Task: estimate the harmonic transition-state theory on optB88-vdW//rev-vdW-DF2 result for the reaction Ru(cyclo[C(CHCH3)CHCHCHCH])* → Ru* + cyclo[C(CHCH3)CHCHCHCH]* on Ru(0001) (remark: the same calculation in rev-vdW-DF2 missed its lab check on barriers; an adsorbate's ring lies on the surface, and has nearly left its metal; the barrier may be too low, as DFT didn't follow the whole path).
Answer: log10 kf(200 °C) in s⁻¹ 8.1, log10 kf(300 °C) in s⁻¹ 8.9 and log10 kf(400 °C) in s⁻¹ 9.6

Task: estimate the PBE0-D3(BJ)/SMD//B3LYP-D4 result for the aqueous oxidation of the Ge-Si bond of Ge(SiH3)F2-SiH3 (a cluster model of SiGe) by HO2⁻ (3 further explicit waters, etchant at 1 mol/L, multistep oxidation) (remark: this method missed its lab check; rough, as its top isn't a saddle; ωB97M-V's barriers for Ge and SiGe are far above those from measured etch rates).
Answer: Gibbs free energy barrier at 25 °C (largest rise from the reactants or any preceding minimum, including off-path minima) 57.7 kJ mol⁻¹ and log10 of the pseudo-first-order Eyring rate constant per bond in s⁻¹ at 25 °C and 1 mol/L etchant 2.7

Q: What does r2SCAN give for a Zn atom (bonded to 4 O at 1.94 to 2.15 Å) in amorphous oxide with a metal composition of In:Ga:Zn = 5:1:6 (defect-free, quenched sample 5) (remark: such values missed their lab check; a learned potential made the glass)?
A: The C_Q(⁶⁷Zn) is 21.6 MHz and the electric field gradient asymmetry parameter is 0.19.

Task: estimate the PBEsol ΔSCF on HSE06 geometries result for an O atom (bonded to 4 Hf at 2.11 to 2.32 Å; 2.5 Å from the defect's centre; 2.5 Å into the monoclinic HfO2 from the interface) at an O vacancy (charge 0; 3.5 Å into the monoclinic HfO2 from the interface) in a stack of monoclinic HfO2(001) on amorphous SiO2 (remark: atoms' shifts narrowly missed their lab check; one small model of the interface).
Answer: O 1s core-level shift (CLS) referenced to the same atom in the defect-free cell 0.14 eV, O 1s initial-state shift referenced to the same atom without the defect 0.22 eV and final-state component of the O 1s CLS vs. the same atom in the defect-free cell -0.08 eV

Q: What does HSE06 on r2SCAN geometries give for an O atom (bonded to 2 Ga and 1 Zn; 3.10 Å from the defect) at interstitial H (charge -1; as a hydroxyl; nearest metals Zn at 2.6 Å, Zn at 2.7 Å, Ga at 2.7 Å, In at 2.8 Å and Ga at 2.9 Å) in amorphous In-Ga-Zn oxide (In:Ga:Zn = 1:3:2) (remark: such values missed their lab check; a learned potential made the glass; metals trap two of the electrons, and in HSE06 such forms are almost never as stable as charge +1; the sign means little, as η is near 1)?
A: The ¹⁷O quadrupolar coupling constant C_Q is 5.60 MHz.

Q: What does r2SCAN give for a periodically ordered alloy containing 1 Mn_Ga per 8 Ga lattice sites in GaAs (gallium arsenide) in F-43m (neutral Ga7MnAs8 cell of symmetry F-43m, in shear on (111) along [11-2], other stresses relaxed)?
A: The relative change in shear-plane spacing at 1.4% shear strain is 0.0 %, the relative change in shear-plane spacing at 3.5% shear strain is 0.0 %, the relative change in shear-plane spacing at 7% shear strain is 0.0 %, the relative change in shear-plane spacing at 10.5% shear strain is 0.0 %, the relative change in shear-plane spacing at 14% shear strain is -0.1 % and the relative change in shear-plane spacing at 17.5% shear strain is -0.1 %.

Task: estimate the rev-vdW-DF2 result for solid C12H36ClN2SbSi4 (SMILES C[Si](C)(C)[N]([Sb]([Cl])[N]([Si](C)(C)C)[Si](C)(C)C)[Si](C)(C)C) (molecular crystal, space group P21/c, 4 formula units per primitive cell).
Answer: mean Sb-Cl bond length 2.469 Å, mean Sb-N bond length 2.077 Å, mean Si-N bond length 1.770 Å, mean Si-C bond length 1.884 Å, nearest Sb–Cl distance between neighboring molecules 3.71 Å and nearest Sb–C distance between neighboring molecules 3.74 Å

Q: What does r2SCAN+rVV10 give for a C atom (bonded to 3 H and C; 0.6 Å above the adsorbate-free surface's top heavy atom; one of 2 alike) of intact adsorbed AlEt3 on a-HfO2 (6.7 F/nm²) (coverage 0.84 per nm²) (remark: one small patch, and a learned potential made the glass; the surface is metastable, as it has a lower form)?
A: The carbon–hydrogen bond length is 1.09 Å and the C-C bond distance is 1.54 Å.

Q: What does HISS give for a complex of a P substitutional on Si and a vacancy on the C sublattice in 4H-SiC (on the hexagonal site of Si and the quasi-cubic site of C, net spin 1 μB at charge 0 and 0 μB at charge -1) (remark: such values missed their lab check)?
A: The vertical emission energy for radiative electron capture at charge state 0 is 0.24 eV, the vertical optical transition energy for electron ionization at q = -1 is 1.50 eV, the vertical transition energy for radiative hole capture, initial charge state -1 is 2.18 eV and the optical ionization energy (vertical) for hole detrapping from charge 0 is 3.44 eV.

Q: What does RPBE//rev-vdW-DF2 give for the reaction TiF4* → TiF3* + F* on Si/Ti-terminated C54-TiSi2(131) (axes a < b < c) (remark: this method puts whole depositions too far uphill)?
A: The reaction energy relative to isolated adsorbed species, without coadsorbate interactions is -0.91 eV.

Q: What does r2SCAN+rVV10 give for the reaction C2H2(g) → C2H2* (addition to dangling bonds; one C atom bonds to each site) at the two atoms of one dimer (bare Ge and bare Ge) on 2×1-reconstructed Ge(001), otherwise Cl-terminated (2.56 nm² cell)?
A: The r(C-Ge) of the shorter of the two newly formed bonds in the final state is 1.97 Å and the r(C-Ge) of the longer of the two newly formed bonds in the final state is 1.97 Å.

Q: What does r2SCAN give for near-interface O vacancy in GeO2/Ge(111) (0.6 Å into the amorphous GeO2 from interface 1, at a site bonded to 2 Ge) (remark: one site in one model; the same calculation in HSE06 missed its lab check)?
A: The disproportionation energy U_eff for 2 D^q → D^(q+1) + D^(q−1), q = 0 is 2.23 eV and the disproportionation energy U_eff for 2 D^q → D^(q+1) + D^(q−1), q = -1 is 0.07 eV.

Task: estimate the r2SCAN+rVV10 result for monolayer PbTe in the SnS structure (in a form with no polar shift, on the polar form's lattice) (remark: not checked against measurements; it has no polar well).
Answer: E − E_polar 0.02 meV per 4-atom cell

Task: estimate the r2SCAN-D4/SMD//B3LYP-D4 result for the aqueous-phase hydrolysis of the Zn-Te linkage by water in the Zn(OH)(H2O)2-TeH cluster representing ZnTe (3 further explicit waters, in pure water, hydrolysis) (remark: this method missed its lab check; the vibrations don't confirm a saddle; the metal has fewer neighbors than in many solids, so may react far more easily than its film; the metal may hold too few waters; ωB97M-V's barriers on metals are below measured ones).
Answer: ΔG‡ at 25 °C (maximum rise in G from the reactants or any prior minimum) 50.8 kJ mol⁻¹ and lg(k/s⁻¹) per bond from Eyring theory in pure H2O at 25 °C 3.9

Task: estimate the rev-vdW-DF2 result for isolated In adatom on an unsupported GaSe monolayer.
Answer: q at EF = E_VBM + Eg/2 1 e

Q: What does r2SCAN on r2SCAN+rVV10 geometries give for HfS2(P-3m1):Br_S 1.04%, 3.1×10²⁰ cm⁻³ (bulk layered crystal, periodic array of neutral dopants, at the undoped r2SCAN+rVV10 lattice) (remark: not checked against measurements)?
A: The difference in Fermi level depth in the conduction band (with SOC minus without, undoped host, rigid bands, equal electron count) is 0.000 eV.

Q: What does HSE06 on r2SCAN geometries give for an O atom (bonded to 4 Zn; 3.50 Å from the defect) at an O vacancy holding one H (charge +1; as H on metal; the missing O was bonded to 1 Ga and 3 Zn; nearest metals Zn at 2.0 Å, Zn at 2.2 Å, Ga at 2.3 Å, Zn at 2.7 Å and Zn at 3.3 Å) in amorphous In-Ga-Zn oxide (In:Ga:Zn = 2:1:2) (remark: such values missed their lab check; a learned potential made the glass)?
A: The ¹⁷O quadrupolar coupling constant C_Q is -2.04 MHz.

Task: estimate the r2SCAN + T-matrix and Boltzmann transport result for a Co substitutional on Sn in tetragonal rutile SnO2 (neutral, 1 unpaired electron, 1e20 defects/cm³) (remark: this method missed its lab check; leaves out scattering by the defect's spin or reorientation).
Answer: avg. phonon-defect scattering rate (ΔIFC only, f = 1.5 THz) 0.25 ns⁻¹, avg. phonon-defect scattering rate (ΔIFC only, f = 2 THz) 0.88 ns⁻¹, avg. phonon-defect scattering rate (ΔIFC only, f = 3 THz) 16 ns⁻¹, avg. phonon-defect scattering rate (ΔIFC only, f = 4 THz) 47 ns⁻¹, avg. phonon-defect scattering rate (ΔIFC only, f = 6 THz) 49 ns⁻¹ and avg. phonon-defect scattering rate (ΔIFC only, f = 8 THz) 83 ns⁻¹

Q: What does spin-polarized r2SCAN+rVV10 on geometries relaxed without spin give for a shorted capacitor of polar (Pca21) Hf0.5Zr0.5O2 (001) between Ti-ended TiN(111) electrodes (8 cation planes thick, ordered alloy, at +1% biaxial strain, rock-salt TiN strained to fit the film, abrupt single-domain model, polarization counted from cubic fluorite) (remark: the same calculation in r2SCAN+rVV10 missed its lab check; includes any change in the interface's bonding)?
A: The Φn(P away from electrode) − Φn(P toward electrode) is 0.08 eV.

Task: estimate the RPBE//r2SCAN+rVV10 result for the removal of one surface atom as CF2(g) on diamond(100)-(2×1), with one H on each dimer atom, after replacing 7.9 H per nm² by F (1.01 nm² cell) (remark: not checked against measurements; an upper bound).
Answer: energy required for removal at the least strongly held site found, any ligands being taken from the surface 7.33 eV

Task: estimate the PBEsol ΔSCF on r2SCAN+rVV10 geometries result for a Cl atom (bonded to C, and to Cu of the surface) of intact adsorbed CH3Cl on pristine Cu(111) (coverage 1.14 per nm²).
Answer: EB(Cl 2p3/2) (EF = 0, calibrated to one experimental line) 200.06 eV

Task: estimate the RPBE//r2SCAN+rVV10 result for the reaction WCl5 → WCl4* + Cl* (dissociative adsorption) on pristine TiN(100) surface (1.16 nm² cell) (remark: r2SCAN+rVV10 missed its lab check on barriers; its electronic state is in doubt).
Answer: transition-state energy relative to the adsorbed state 0.94 eV, ΔETS with reactants at infinite separation as reference -2.28 eV and energy barrier of the reverse step 0.89 eV

Task: estimate the r2SCAN-D4//ωB97X-D3(BJ) result for the protolytic elimination of HCl from GeCl4 + CH3SH to form GeCl3SCH3 in the gas phase.
Answer: ΔH_rxn at 298 K 5.8 kJ mol⁻¹

Task: estimate the r2SCAN+rVV10 result for an α-In2Se3-type monolayer of GaInS2Se (S-Ga-Se-In-S from the bottom) (the polar form is the one with its fourfold metal below, uniform polarization reversal at fixed lattice, starting with the fourfold metal below and sixfold above, s is the path length over all atoms) (remark: not checked against measurements).
Answer: ΔV at s = 2.3 Å (vacuum above minus vacuum below) -0.45 V, ΔV at s = 2.65 Å (vacuum above minus vacuum below) 0.07 V, ΔV at s = 2.99 Å (vacuum above minus vacuum below) 0.60 V, ΔV at s = 3.34 Å (vacuum above minus vacuum below) 0.96 V, ΔV at s = 3.67 Å (vacuum above minus vacuum below) 1.14 V and ΔV at s = 4.02 Å (vacuum above minus vacuum below) 1.23 V

Q: What does r2SCAN+rVV10 give for the reaction Si-O + H2S → Si-SH + H-O of one molecule with one Si-O bond in borophosphosilicate glass (Si28B6P4O75, B:P:Si = 3:2:14) (at one 1.66 Å bond picked for a low transition state, with the attacked Si bonded to 4 O, and the leaving O to 1 P and 1 Si at an angle of 123° to the bond) (remark: barely checked against measurements; the glass is a bond-switching model; other bonds change too; probably about 0.2 eV too low, to judge by coupled cluster on molecules)?
A: The transition-state energy above the molecule's lowest state beside the bond is 1.20 eV.

Q: What does r2SCAN on r2SCAN+rVV10 geometries give for the reaction Ta-N + CH3OH → Ta-OCH3 + H-N of one molecule with one Ta-N bond in non-crystalline Ta3N5 (at one 1.98 Å bond picked for a low transition state, with the attacked Ta bonded to 5 N, and the leaving N to 3 Ta at angles of 95° and 159° to the bond) (remark: the same calculation in r2SCAN+rVV10 missed its lab check on reaction energies; a learned potential made the glass; the search is unsure in glasses with a metal; the attacked bond doesn't fully break)?
A: The reaction energy relative to the gas-phase molecule and the pristine glass (negative = exothermic) is 1.12 eV.

Task: estimate the optB88-vdW//rev-vdW-DF2 result for the reaction (CH3)2NNH2* → N(CH3)2* + NH2* on Mo(110) precovered with 1.7 C6H6 per nm² (1.75 nm² cell) (remark: the same calculation in rev-vdW-DF2 missed its lab check on clean surfaces' barriers; the clean surface's cell may differ in width).
Answer: ETS(covered) − ETS(clean), both relative to the gas phase 0.28 eV

Task: estimate the r2SCAN+rVV10//rev-vdW-DF2 result for the formation of Ti5Si3(s) + 10 C6H6(g) + 6 SiHI3(g) + 6 H2(g) from 5 Ti(C6H6)2(g) + 9 SiH2I2(g) (remark: this method missed its lab check, putting depositions too far uphill).
Answer: ZPE-uncorrected reaction energy (electronic energies only) -6.04 eV, reaction free energy ΔG(T = 200 °C, pi = 1 bar for each gas) -10.45 eV, reaction free energy ΔG(T = 300 °C, pi = 1 bar for each gas) -11.35 eV and reaction free energy ΔG(T = 400 °C, pi = 1 bar for each gas) -12.26 eV

Q: What does r2SCAN+rVV10 give for the reaction Hf-O + HBr → Hf-Br + H-O of one molecule with one Hf-O bond in non-crystalline Hf2Si2O5N2 (at one 2.05 Å bond picked for a low transition state, with the attacked Hf bonded to 4 O and 1 N, and the leaving O to 1 Si and 1 Hf at an angle of 139° to the bond) (remark: this method missed its lab check on reaction energies; a learned potential made the glass; other bonds change too; the search is unsure in glasses with a metal; the molecule splits at another bond first; the attacked bond doesn't fully break)?
A: The reaction Gibbs energy at 25 °C and 1 bar partial pressure of each gas is -0.69 eV, the reaction Gibbs energy at 400 °C and 1 bar partial pressure of each gas is -0.12 eV and the reaction Gibbs energy at 900 °C and 1 bar partial pressure of each gas is 0.60 eV.

Task: estimate the r2SCAN on HSE06 geometries result for a Re substitutional on Mg in rock-salt MgO (charge +3, spin 1, about D4h symmetry, nucleus: O with 1 Re at 1.95 Å and 5 Mg at 2.18 to 2.34 Å, 1.95 Å from the atom with the most spin, mean of 4 alike) (remark: in a test radical the isotropic part was over 25% off the all-electron value).
Answer: ¹⁷O isotropic hyperfine coupling constant -5.03 MHz and axial component of the ¹⁷O hyperfine tensor, (A∥ − A_iso)/2 -6.43 MHz

Task: estimate the r2SCAN+rVV10 result for a monolayer of SnS-type Si2STe whose upper sublayer holds Si and S and whose lower sublayer holds Si and Te (uniform polarization reversal at fixed lattice, at the transition state) (remark: not checked against measurements).
Answer: shortest Si-S bond distance (Si coordination number 5) 2.18 Å, maximum Si–S bond length for Si with coordination number 5 3.49 Å, shortest Si-Te bond distance (Si coordination number 5) 2.66 Å and maximum Si–Te bond length for Si with coordination number 5 3.27 Å

Q: What does r2SCAN on r2SCAN+rVV10 geometries give for a C atom (in CO; bonded to O, and to N and Si of the surface) of reacted CO (turned into CH2NO (with NH2 from the slab, on Si)) on amorphous Si2N2O with surface densities of 1.7 NH2, 3.4 OH and 3.4 NH per nm² (coverage 0.85 per nm²) (remark: one small patch, and a learned potential made the glass; the surface is metastable, as it has a lower form; other products may be lower; less sure, as electrons probably drifted into a level that the hole pulls down)?
A: The Bader charge on core-ionised C, counting the hole's positive charge is 0.04 e and the increase in the adsorbate's Bader electron population with the core hole (an overestimate of the charge transfer) is 1.02.